First-principles data

According to optB88-vdW, B2 Ga4 P3 Sb3 (P1) (remark: doubtful: it includes the strain energy of another functional's geometry) has an energy of mixing from Ga2BP3 and Ga2BSb3 in the Cc structure of 89.37 meV/atom.
According to HSEsol, B1 Ga2 P2 Sb1 (P1) (remark: doubtful: it includes the strain energy of another functional's geometry) has an energy of mixing from Ga2BP3 and Ga2BSb3 in the Cc structure of 67.84 meV/atom.